Computed values

## hexagonal Mg6IrBi2 (P-62m, #189), 193Ir Mössbauer effect
r²SCAN results
quadrupole splitting (QS) at the Ir site: 1.52 mm/s
main component V_zz of the EFG tensor at Ir: 9.83 ×10²¹ V/m²
η of the EFG at Ir: 0.00

## tetragonal Cs2TcI2Br4 (I4/mmm, #139)
r2SCAN+SOC results
orbital moment of Tc for c-axis magnetisation: 0.015 Bohr magnetons
orbital moment of I for c-axis magnetisation: 0.013 Bohr magnetons
orbital contribution to the Tc magnetic moment with spins oriented along the a axis: 0.073 Bohr magnetons
orbital contribution to the I magnetic moment with spins oriented along the a axis: -0.008 Bohr magnetons

## triclinic AgCu2SiF8 (P-1, #2)
r2SCAN shifted to the HSE06 gap results
photovoltaic efficiency limit of a 0.5 μm film from direct optical transitions: 7.7 %

## trigonal RbLiOsCl6 (P312, #149), 189Os Mössbauer effect
r2SCAN+rVV10 results
quadrupolar coupling constant at the Os nucleus: -28.75 mm/s
main component V_zz of the EFG tensor at Os: -40.4 ×10²¹ V/m²
η of the EFG at Os: 0.00

## tetragonal Co4Zn5 (I4/mmm, #139)
r2SCAN+SOC results
magnetic anisotropy constant K: 0.017 MJ/m³
E_MAE: 0.0030 meV per magnetic atom

## monoclinic Ba6Pd2I3Cl (C2/m, #12)
r2SCAN+rVV10 results
DOS at E_F: 0.47 per eV per atom
unrenormalized Sommerfeld coefficient γ_0: 13.2 mJ/(mol K²)

## tetragonal VRh4Ga3 (P4/mmm, #123)
r²SCAN results
Weiss constant θ: -9.8 K

## trigonal LiSrMoF6 (P312, #149)
r2SCAN+SOC results
magnetic anisotropy constant K: 0.53 MJ/m³
E_MAE: 0.43 meV per magnetic atom
anisotropy field: 5.0 T
magnetic hardness parameter √(K/(μ₀M_s²)): 3.04
BH_max limit: 14 kJ/m³

## FeCoPd4 (P4/mmm)
r2SCAN+SOC results
magnetic anisotropy constant K: 1.02 MJ/m³
E_MAE: 0.27 meV per magnetic atom
anisotropy field: 2.8 T
magnetic hardness parameter √(K/(μ₀M_s²)): 1.25
BH_max limit: 162 kJ/m³

## triclinic Cu2ZnSnSeS3 (P1, #1), Sb incorporated on the Sn sublattice
HSE results
(+/0) defect level above the top of the valence band: 0.61 eV
(+/0) defect level below the bottom of the conduction band: 0.55 eV
(0/−) defect level above the top of the valence band: 0.99 eV
(0/−) defect level below the bottom of the conduction band: 0.17 eV

## Sr6AlMo3O14 (C2)
r2SCAN+U shifted to the HSE06 gap results
α at 589 nm (direct transitions only): 7.4 per μm

## ZrNb2Co9 (R-3m)
r2SCAN+SOC results
orbital moment of Zr for c-axis magnetisation: -0.028 Bohr magnetons
orbital moment of Nb for c-axis magnetisation: 0.009 Bohr magnetons
orbital contribution to the Zr magnetic moment with spins oriented along the a axis: -0.030 Bohr magnetons
orbital contribution to the Nb magnetic moment with spins oriented along the a axis: 0.008 Bohr magnetons

## La2Rh2Au (P4/mbm), 197Au Mössbauer spectrum
r²SCAN results
quadrupole splitting (QS) at the Au site: 3.59 mm/s
main component V_zz of the EFG tensor at Au: 33.8 ×10²¹ V/m²
η of the EFG at Au: 0.00

## hexagonal Hf2N2Se (P63/mmc, #194)
HSE06+SOC results
σ/τ (undoped, 900 K): 0.0010 ×10¹⁸ per Ω m s

## orthorhombic MnNi14Ir (Amm2, #38), 193Ir Mössbauer effect
r²SCAN results
quadrupole splitting (QS) at the Ir site: 0.24 mm/s
main component V_zz of the EFG tensor at Ir: 1.55 ×10²¹ V/m²
η of the EFG at Ir: 0.30

## YCo2Al (Pmma)
r2SCAN+SOC results
Y orbital moment for magnetization along the b axis: -0.016 Bohr magnetons
Al orbital moment for magnetization along the b axis: -0.002 Bohr magnetons
orbital contribution to the Y magnetic moment with spins oriented along the a axis: -0.006 Bohr magnetons
orbital contribution to the Al magnetic moment with spins oriented along the a axis: -0.004 Bohr magnetons

## Cu2HgSiTe2Se2 (C2)
GW (G₀W₀@HSE06) results
theoretical minimum vertical gap between the valence and conduction bands: 1.04 eV
theoretical SOC-corrected band gap: 0.98 eV
theoretical minimum direct band gap with spin-orbit coupling: 0.98 eV

## tetragonal Ni6IrZn (P4/mmm, #123), 193Ir Mössbauer effect
r²SCAN results
quadrupole splitting (QS) at the Ir site: -0.14 mm/s
main component V_zz of the EFG tensor at Ir: -0.93 ×10²¹ V/m²
η of the EFG at Ir: 0.00

## monoclinic Cu2MgSiSe2S2 (C2, #5)
r²SCAN results
r.m.s. amplitude of vibration of silicon parallel to the a axis at 298 K: 0.086 angstrom
rms displacement of Si along the b axis at 298 K: 0.088 angstrom
rms displacement of Si along c at 298 K: 0.088 angstrom
r.m.s. amplitude of vibration of selenium parallel to the a axis at 298 K: 0.102 angstrom
rms displacement of Se along the b axis at 298 K: 0.098 angstrom
rms displacement of Se along c at 298 K: 0.096 angstrom

## trigonal Ca2IrZn6 (P-3m1, #164)
r²SCAN results
main component V_zz of the EFG tensor at Ir: -0.80 ×10²¹ V/m²
η of the EFG at Ir: 0.00

## hexagonal ZrRhAu (P63/mmc, #194), 197Au Mössbauer effect
r²SCAN results
quadrupole splitting (QS) at the Au site: -0.68 mm/s
main component V_zz of the EFG tensor at Au: -6.38 ×10²¹ V/m²
η of the EFG at Au: 0.00

## orthorhombic La2AuZn3 (Fmmm, #69)
r²SCAN results
main component V_zz of the EFG tensor at Au: 41.1 ×10²¹ V/m²
η of the EFG at Au: 0.12
Au NQCC (absolute value): 544 MHz
position of the highest-frequency peak in the gold NQR spectrum: 273 MHz

## SrCu3Sn4O12 (Im-3), at 300 K
r²SCAN results
frequency at 50% cumulative lattice thermal conductivity for 100 nm grains: 100 cm⁻¹
frequency at 90% cumulative lattice thermal conductivity for 100 nm grains: 224 cm⁻¹

## monoclinic CsYHgI6 (C2, #5)
r2SCAN+rVV10 results
main component V_zz of the EFG tensor at Hg: -26.8 ×10²¹ V/m²
η of the EFG at Hg: 0.29
Hg NQCC (absolute value): 251 MHz
position of the highest-frequency peak in the mercury NQR spectrum: 127 MHz